DFT results

crystal; space group; case; theory; remark; change in relaxed work of separation per O atom (bulk-to-surface segregation energy, negative if embrittling) [eV]; relative change in relaxed cleavage energy compared with the pristine crystal [%]; relaxed W_sep (total for the two surfaces) [J/m²]
cobalt; #194; (0001) cleavage with O occupying interstitial sites on the fracture plane, 4.78 O atoms/nm² (1 per 4 primitive surface cells), charge-neutral supercell, cleaved between atomic layers 1.98 Å apart; r2SCAN on rescaled PBEsol geometries; not checked against measurements; -2.64; -45.6; 2.38